Calculations on a bilayer of GaSe-type Ga2SSe (S-Ga-Ga-Se from the bottom) on PtSe2 in AbC CbbC stacking (site letters run upward, cations lowercase and anions uppercase, layers constrained to equal in-plane lattice constants) with rev-vdW-DF2 (remark: not checked against measurements) yield an electrostatic potential step (vacuum above minus below) of 329.0 mV.
Calculations on the band of the rock of CH3 bonded to Si (mixed with the rock of CH3 bonded to Mo and Si; the higher in wavenumber of 2 such; one mode per cell) at the reacting site before the step F* + SiMe3* → SiMe3F (earlier: SiMe3F dissociates at its bond to F) on bare Mo(110) surface (cell covering 1.1 square nanometres) with r2SCAN+rVV10 (remark: such values missed their lab check in r2SCAN+rVV10) yield a harmonic wavenumber of 820 cm-1 and a harmonic wavenumber with D in place of H of 658 cm-1.
With r2SCAN+rVV10, we obtain for the etch step *AlCl + Cl2(g) → *AlCl-Cl + Cl (on 1 Al), where Cl is shared with Al (Cl2 splitting its Cl-Cl bond; once the site has reacted with 1 Cl2) on pristine AlN(10-10) (computational cell spanning 0.93 nm² in the surface plane) (remark: the product is barely a minimum) a length of the new Al-Cl bond in the product of 2.48 Å.
Calculations on a surface O atom (bonded to 2 Al, and to Ga of the adsorbate; accepting an H bond from O; level with the adsorbate-free surface's top heavy atom) beside the adsorbed product of the step O-H* + GaMe3 → O-GaMe2* + CH4 on hydroxyl-covered (0001) face of alpha-Al2O3 bearing 15.3 bridged OH groups per square nanometre (coverage = 0.73/nm2) with HSE06 ΔSCF on r2SCAN+rVV10 geometries (remark: its lab check passed, but had no case like this; the product may have lower forms) yield a core-level O 1s binding-energy shift (relative to the substrate's own line) of -0.45 eV.